rhombohedral CoNi2Cu2 (R-3m), -0.5% biaxial strain in the (0001) plane by EAM (force field) → volume 11 Å^3/atom
Nb3MoO6 (R3) by CHGNet 0.3.0 (machine-learned potential) → volume 12 Å^3/atom